Q: What does HSE06 give for LiAsF6 in Fm-3m (on the lattice of LiPF6)?
A: The lowest optical-branch frequency at the BZ center (negative for an imaginary mode) is -86.43 1/cm.

Q: What does r2SCAN give for TaCo3S4 in P-43m (remark: not the ground state)?
A: The net spin moment is 0.75 μB per atom.

Q: What does HISS+SOC give for Cl1 K1 O2 in Cmcm, orthorhombic?
A: The calculated smallest valence-to-conduction band gap at the same k-point is 5.666 eV.

Task: estimate the r2SCAN result for Cr1 N1 Ti2 in P-3m1, trigonal.
Answer: formation energy from the elements -0.89 eV atom⁻¹

Q: What does HSE06 give for Au1 Ga2 La3 in P4/mmm, tetragonal (-2.25% biaxial strain parallel to (001))?
A: The average volume per atom is 26.8 Å^3/atom.

Q: What does PET-MAD-S 1.6 (machine-learned potential) give for Ag3 Cu2 V1 in P4/mmm, tetragonal (remark: not the ground state)?
A: The bulk elastic modulus is 123 GPa.

Task: estimate the PBEsol result for RuTi2 in I4/mmm.
Answer: Debye temperature derived from elastic moduli 470.9 K

Task: estimate the PET-OMAD-S (machine-learned potential) result for Se1 Sn3 Te2 in P-3m1, trigonal.
Answer: average volume per atom 29.3 Å^3/atom

Q: What does r2SCAN give for Nb5TaC3N3 in P3m1?
A: The phonon-limited basal-plane resistivity at 300 K is 31.93 uOhm cm, the phonon resistivity ρ_ph parallel to c at T = 300 K is 28.36 uOhm cm, the λ is 0.644 and the electron mean free path at 300 K is 4.193 nm.

Task: estimate the HLE17 result for Mg2 S1 Te1 in R3m, rhombohedral (shear strain of +1.5% between the [1-100] and [0001] directions).
Answer: calculated smallest valence-to-conduction band gap at the same k-point 2.455 eV

Task: estimate the r2SCAN result for ScGe2TaO8 in I-4m2.
Answer: calculated smallest valence-to-conduction band gap at the same k-point 4.723 eV

Task: estimate the PBEsol result for Fe2 Mn1 Rh3 Zr6 in Cmmm, orthorhombic (remark: doubtful: it relaxed to a cell whose proportions differ from the given one's by over 8%).
Answer: net spin moment 0.12 μB per atom